First-principles data

tetragonal Ba2Zn3In4Ge (barium zinc indium germanide) (space group #115)
functional: DFT-r2SCAN
spectral extent of optical hyperbolicity: 0.00 eV
average imaginary part of the interband relative permittivity (800–2500 nm): 37

Y2PdGa6 (space group P-3m1)
functional: DFT-r2SCAN
spectral extent of optical hyperbolicity: 0.00 eV
average imaginary part of the interband relative permittivity (800–2500 nm): 48

monoclinic PdSnTe3 (palladium tin telluride) (space group #11)
functional: r²SCAN+rVV10
spectral extent of optical hyperbolicity: 0.00 eV
average imaginary part of the interband relative permittivity (800–2500 nm): 32

orthorhombic Y6Ru2Ag intermetallic (space group #71)
functional: DFT-r2SCAN
spectral extent of optical hyperbolicity: 0.00 eV
average imaginary part of the interband relative permittivity (800–2500 nm): 40

BaSnBi (space group Cmcm)
functional: r²SCAN+rVV10
spectral extent of optical hyperbolicity: 0.00 eV
average imaginary part of the interband relative permittivity (800–2500 nm): 32

hexagonal SrCa4InAl5 intermetallic (space group #187)
functional: DFT-r2SCAN
spectral extent of optical hyperbolicity: 0.00 eV
average imaginary part of the interband relative permittivity (800–2500 nm): 35

Ca2Pd2Bi3 (space group C2/m)
functional: r²SCAN+rVV10
spectral extent of optical hyperbolicity: 0.00 eV
average imaginary part of the interband relative permittivity (800–2500 nm): 36

orthorhombic LaSc5In6 intermetallic (space group #71)
functional: DFT-r2SCAN
spectral extent of optical hyperbolicity: 0.00 eV
average imaginary part of the interband relative permittivity (800–2500 nm): 37